{"compound": "Mo (110) on TaN (001) (rock salt type)", "method": "r2SCAN+rVV10", "interfacial cleavage energy [J/m2]": 3.75, "work of adhesion W_ad (at most 2γ_metal) [J/m2]": 3.75, "angle of contact [°]": 83.5, "interfacial separation [Å]": 2.10}
{"compound": "orthorhombic Rb2ZnCl4 (001) covered by monoclinic Cu2GeSe3 (010)", "method": "r2SCAN+rVV10", "work of separation (WoS) [J/m2]": 0.248, "minimum interfacial distance [Å]": 2.48, "interface dipole Δ [eV]": 0.723}
{"compound": "rhombohedral KSmS2 (10-14) covered by cubic Cu3TaSe4 (110)", "method": "r2SCAN+rVV10", "work of separation (WoS) [J/m2]": 0.618, "minimum interfacial distance [Å]": 2.20, "interface dipole Δ [eV]": 0.426}
{"compound": "hexagonal WSe2 (0001) covered by tetragonal Sr3Ti2O7 (001)", "method": "r2SCAN+rVV10", "work of separation (WoS) [J/m2]": 0.417, "minimum interfacial distance [Å]": 3.29, "interface dipole Δ [eV]": -0.419}
{"compound": "orthorhombic InSbS3 (001) covered by tetragonal TiAl3 (101)", "method": "r2SCAN+rVV10", "remark": "this method failed a lab check: work of separation", "work of separation (WoS) [J/m2]": 2.19}
{"compound": "orthorhombic Al2TiO5 (010) covered by rhombohedral BaTiF6 (01-12)", "method": "r2SCAN+rVV10", "work of separation (WoS) [J/m2]": 0.768, "minimum interfacial distance [Å]": 1.87, "interface dipole Δ [eV]": -1.41}
{"compound": "Fm-3m SrSe(100) on F-43m ZnS(100)", "method": "r2SCAN+rVV10", "work of separation (WoS) [J/m2]": 0.606, "minimum interfacial distance [Å]": 2.44, "interface dipole Δ [eV]": -1.27}
{"compound": "rhombohedral PtCoO2 (11-20) covered by W (100) (Im-3m), fit 4", "method": "r2SCAN+rVV10", "work of separation (WoS) [J/m2]": 4.31, "minimum interfacial distance [Å]": 2.00, "work function of W minus that of PtCoO2 [eV]": -0.306}
{"compound": "Pmn21 Cu2HgSiSe4(010) on I4/mmm Ba2ZrO4(001)", "method": "r2SCAN+rVV10", "work of separation (WoS) [J/m2]": 0.562, "minimum interfacial distance [Å]": 1.85, "interface dipole Δ [eV]": 1.92}
{"compound": "P4/nmm LaCuOS(101) on P63mc AlN(10-10)", "method": "r2SCAN+rVV10", "work of separation (WoS) [J/m2]": 1.44, "minimum interfacial distance [Å]": 1.80, "interface dipole Δ [eV]": -0.137}
{"compound": "orthorhombic MoO3 (100) covered by rhombohedral PtCoO2 (01-12)", "method": "r2SCAN+rVV10", "remark": "this method failed a lab check: work of separation", "work of separation (WoS) [J/m2]": 0.724}
{"compound": "cubic CaO (100) covered by cubic BaTe (100)", "method": "r2SCAN+rVV10", "work of separation (WoS) [J/m2]": 0.485, "minimum interfacial distance [Å]": 2.94, "interface dipole Δ [eV]": 0.874}
{"compound": "F-43m GaP(110) on Fm-3m RaF2(110), fit 3", "method": "r2SCAN+rVV10", "work of separation (WoS) [J/m2]": 0.204, "minimum interfacial distance [Å]": 3.24, "interface dipole Δ [eV]": 0.240}
{"compound": "hexagonal MoSe2 (0001) covered by cubic GaSb (111)A", "method": "r2SCAN+rVV10", "work of separation (WoS) [J/m2]": 0.336, "minimum interfacial distance [Å]": 3.35, "interface dipole Δ [eV]": -0.0465}
{"compound": "hexagonal Ti3SiC2 (0001) covered by trigonal HfTe2 (0001)", "method": "r2SCAN+rVV10", "work of separation (WoS) [J/m2]": 1.81, "minimum interfacial distance [Å]": 2.69, "work function of HfTe2 minus that of Ti3SiC2 [eV]": 0.117}
{"compound": "RuAl (110) on antifluorite-structured Li2O (111)", "method": "r2SCAN+rVV10", "remark": "this method failed a lab check: a work of adhesion's change between two substrates", "interfacial cleavage energy [J/m2]": 0.780, "work of adhesion W_ad (at most 2γ_metal) [J/m2]": 0.775, "angle of contact [°]": 135}